Simulation summary

| crystal | symmetry | system | method | remark | energy of formation [eV] |
|---|---|---|---|---|---|
| Si2CGe | R3m | neutral C_Ge defect, 28-atom cell, μ_i = μ_i(pure element) | DFT (r2SCAN) | doubtful: it includes the strain energy of another functional's geometry | 4.85 |
| In2GaB3N3P3 | P31m | neutral B_i defect, 36-atom cell, μ_i = μ_i(pure element) | DFT (PBE) | - | 3.11 |
| Si-II | - | neutral C_i defect, 32-atom cell, μ_i = μ_i(pure element) | MACE-MPA-0 (machine-learned potential) | - | 1.62 |
| HfZr3O8 | I-42m | neutral Zr interstitial, 24-atom cell, from the pure elements | PW91 | doubtful: it includes the strain energy of another functional's geometry | 3.66 |
| TaNbTe4 | P-6m2 | neutral V_Te defect (next to 3 Ta), 24-atom cell, μ_i = μ_i(pure element) | PET-OMAD-S (machine-learned potential) | doubtful: it includes the strain energy of another functional's geometry | 2.57 |
| Pb5S4Se | C2/m | neutral V_S defect (site 2 of 2), 30-atom cell, μ_i = μ_i(pure element) | DFT (LDA) | - | 2.32 |
| MoSi2-type Hf2Cu | - | neutral V_Cu defect, Hf-rich case, periodic cell with 27 atoms | DFT (r2SCAN) | - | 0.88 |
| GeSi2N4 | I-42d | neutral Si vacancy, 28-atom cell, from the pure elements | DFT (PBEsol) | doubtful: it includes the strain energy of another functional's geometry | 10.91 |
| LuSi2 | P6/mmm | neutral Si vacancy, 36-atom cell, Si-rich | DFT (r2SCAN) | doubtful: it includes the strain energy of another functional's geometry | -0.52 |
| ScCd3 | P63/mmc | neutral V_Cd defect, Cd-rich case, periodic cell with 24 atoms | DFT (LDA) | doubtful: it includes the strain energy of another functional's geometry | 1.55 |
| TaNbC2 | R-3m | neutral V_Ta defect, 28-atom cell, μ_i = μ_i(pure element) | SevenNet-l3i5 (machine-learned potential) | - | 4.07 |
| GeSi9C4 | Cm | neutral Si_i defect, 42-atom cell, μ_i = μ_i(pure element) | DFT (r2SCAN) | - | 4.07 |
| Ti7WC4 | R3m | neutral C_i defect, 24-atom cell, μ_i = μ_i(pure element) | MACE-MPA-0 (machine-learned potential) | - | -1.85 |
| Ag9InSnSb | P4mm | neutral V_Ag defect (next to 8 Ag, 2 In and 2 Sn), 24-atom cell, μ_i = μ_i(pure element) | DFT (LDA) | doubtful: it includes the strain energy of another functional's geometry | 0.83 |
| β-Ge3N4 | P63/m | neutral Ge vacancy, 28-atom cell, Ge-rich | vdW-DF-cx | doubtful: it includes the strain energy of another functional's geometry | 9.01 |
| SnC | P63mc | neutral Sn-on-C antisite (site 1 of 3), 36-atom cell, Sn-rich | rVV10 | doubtful: it includes the strain energy of another functional's geometry | 5.48 |
| NbMoS2Se2 | P-6m2 | neutral V_S defect, 24-atom cell, μ_i = μ_i(pure element) | PET-OMAD-S (machine-learned potential) | doubtful: it includes the strain energy of another functional's geometry | 2.81 |
| KBe2BO3F2 | R32 | neutral V_Be defect, 36-atom cell, μ_i = μ_i(pure element) | DFT (r2SCAN) | - | 10.92 |
| HfMoN2 | P-6m2 | neutral O interstitial, 36-atom cell, from the pure elements | revPBE | doubtful: it includes the strain energy of another functional's geometry | 0.52 |
| MgSnN2 | R3m | neutral Mg_Sn defect, 28-atom cell, μ_i = μ_i(pure element) | DFT (PBEsol) | - | 0.53 |
| Ba3SrMo4O16 | P1 | neutral V_O defect (site 16 of 16), 24-atom cell, μ_i = μ_i(pure element) | DFT (PBE) | doubtful: it includes the strain energy of another functional's geometry | 5.14 |
| SnSi3Ge4 | Amm2 | neutral Si interstitial, 32-atom cell, from the pure elements | DFT (PBE) | - | 3.04 |
| TaWMoP3 | Amm2 | neutral W-on-Mo antisite, 30-atom cell, from the pure elements | PET-OMat-S (machine-learned potential) | - | 0.48 |
| CoNi2Si6 | Immm | neutral Si-on-Ni antisite, 36-atom cell, from the pure elements | DFT (PBEsol) | - | 3.46 |
| Ta2O5 | C2/m | neutral V_O defect (site 2 of 3), O-rich case, periodic cell with 28 atoms | DFT (PBEsol) | doubtful: it includes the strain energy of another functional's geometry | 6.64 |
| Sc2TiSiO7 | Cm | neutral O vacancy (site 4 of 5), 33-atom cell, from the pure elements | SevenNet-0 (machine-learned potential) | - | 6.57 |
| Sr2TiO4 | Fmmm | neutral Ti vacancy, under -2% of biaxial strain in the (110) plane (on the ordered crystal's own axes), 35-atom cell, from the pure elements | DFT (PBE) | - | 14.42 |
| SiO2 | I-4 | neutral V_O defect (site 1 of 2), O-rich case, periodic cell with 36 atoms | RPBE | doubtful: it includes the strain energy of another functional's geometry | 4.71 |
| InGa2Al3N6 | Cm | neutral V_Ga defect (site 2 of 2), 36-atom cell, μ_i = μ_i(pure element) | PW91 | doubtful: it includes the strain energy of another functional's geometry | 7.10 |
| In5P3Sb2 | Cm | neutral P vacancy (site 3 of 3), 30-atom cell, from the pure elements | revPBE+D3(BJ) | doubtful: it includes the strain energy of another functional's geometry | 2.37 |
| CoNiSi4 | Pmmn | neutral Co_Ni defect, 24-atom cell, μ_i = μ_i(pure element) | DFT (LDA) | doubtful: it includes the strain energy of another functional's geometry | -0.24 |
| V6GaGe | Pm-3 | neutral Ga_Ge defect, 32-atom cell, μ_i = μ_i(pure element) | DFT (PBEsol) | - | 0.75 |